First-principles data

With PET-OMat-S (machine-learned potential), we obtain for In2NAs (space group R3m, rhombohedral) (remark: without LO-TO splitting) a highest-frequency Γ mode without LO–TO splitting of 449 cm⁻¹.
With MACE-MPA-0+D3(BJ) (machine-learned potential), we obtain for Al6GaSb7 (space group R3m, rhombohedral) a bulk elastic modulus of 61 GPa.
With SevenNet-0 (machine-learned potential), we obtain for GaY3O6 (space group R3, rhombohedral) an average volume per atom of 14 Å^3/atom.
With rev-vdW-DF2, we obtain for TiMo2WTe8 (space group Pmm2) (+3% biaxial strain in the (010) plane) an a-axis lattice constant of 3.675 angstrom, a cell parameter along the b axis of 13.55 angstrom, a c lattice constant of 6.408 angstrom, a ρ_calc of 7.519 g cm⁻³, a nearest-neighbor distance averaged over all atoms of 2.758 angstrom and a minimum first-shell distance around W of 2.755 angstrom.
With DFT (PBEsol), we obtain for lead titanate (space group R3m, rhombohedral) (remark: doubtful) a lowest zone-centre optic mode frequency (negative when imaginary) of 54.37 cm⁻¹.
With SevenNet-l3i5 (machine-learned potential), we obtain for GeSi2 (space group C2/m) (-3% uniaxial strain along [100]) a strain energy E_s of 6.425 meV/atom and a stress along the uniaxial loading direction (positive for tension) of -3.141 GPa.
With PBE+D3(BJ), we obtain for BiScSe2Te (space group R3m, rhombohedral) (remark: doubtful) an electron band mass of 0.62 m_e.
Calculations on CuAgLiSe2 (space group C2/m, monoclinic) with DFT (PBEsol) yield an a-axis lattice constant of 7.443 angstrom, a cell parameter along the b axis of 6.698 angstrom, a c lattice constant of 5.341 angstrom, a ρ_calc of 5.343 g cm⁻³, a nearest-neighbor distance averaged over all atoms of 2.537 angstrom and a conventional-cell β of 128.3 °.